According to PBE0-D3(BJ), gaseous MnCp2 (remark: a ground state's spin is unsure) has a μ of 0.30 D, an energy of the highest-lying occupied molecular orbital of -5.21 eV, a calculated frontier orbital energy gap of 4.19 eV, an E_ZPVE of 437.1 kJ mol⁻¹, a standard molar entropy at 298 K of 447 J/(mol K) and a harmonic vibrational frequency of the most intense IR band of 784 cm^-1. According to PBE0-D3(BJ), gaseous Y(NHMe)3 has a μ of 0.53 D, an energy of the highest-lying occupied molecular orbital of -5.75 eV, a calculated frontier orbital energy gap of 4.64 eV, an E_ZPVE of 415.4 kJ mol⁻¹, a standard molar entropy at 298 K of 464 J/(mol K) and a harmonic vibrational frequency of the most intense IR band of 2975 cm^-1. At the scalar-relativistic r2SCAN level, a neutral Zn atom interacting with a neutral Tl atom in vacuum (sign convention: + for a positive Tl end, state: lowest found) shows a dipole moment μ at an interatomic distance of 0.8 Å of -1.08 D, a dipole moment μ at an interatomic distance of 0.9 Å of -0.04 D, a dipole moment μ at an interatomic distance of 1 Å of 0.00 D, a dipole moment μ at an interatomic distance of 1.1 Å of -0.39 D, a dipole moment μ at an interatomic distance of 1.2 Å of -0.20 D and a dipole moment μ at an interatomic distance of 1.3 Å of -0.03 D. At the ωB97M-V without VV10//ωB97X-D3(BJ) level, gaseous B(NHMe)3 (name: tris(methylamino)borane) shows a molecular dipole moment of 0.54 D.